Calculated properties

PET-MAD-S 1.6 (machine-learned potential) run on Zn2MgSSe2 in P3m1, #156, (11-20)-oriented surface, 8.0 Å film finished: surface energy = 0.4 J/m²
DFT-HSE06 run on In3Sc4N7 in Imm2, #44, O_N (site 3 of 7), 1 in 14 (remark: doubtful: the k-mesh, or the interpolation on it, may be too coarse) finished: computed widest gap near the Fermi level = 2.175 eV
rVV10 run on CrAgP2S6 in P2/c, #13, 2D slab, 2 layers (remark: not the ground state) finished: largest spin moment on one atom = 2.760 μB
DFT-HSE06 run on chalcopyrite CuInS2 in I-42d, Gd substituting for In, 1 in 8 finished: computed widest gap near the Fermi level = 1.446 eV, computed gap between filled and empty levels = 1.446 eV, net spin moment of the cell = 7 μB, largest spin moment on one atom = 7.023 μB; vs measured: undoped CuInS2 (chalcopyrite, I-42d): band gap 1.53 eV
DFT-r2SCAN run on ThPo2Br2 in C2/m, #12 finished: density of states within about 0.2 eV of the Fermi level = 0.189 states/eV per atom
PET-MAD-S 1.6 (machine-learned potential) run on Ba2AgHg3Ga6 in P-6m2 finished: formation energy = -0.2 eV per atom
DFT (LDA) run on Pt2YCa in Fm-3m, #225, Ir_Pt, 1 in 16 (remark: doubtful: it includes the strain energy of another functional's geometry) finished: substitution energy = 1.1 eV
HSE12 run on Nb in Im-3m, La substituting for Nb, 1 in 32 finished: density of states within about 0.4 eV of the Fermi level = 1.038 states/eV per atom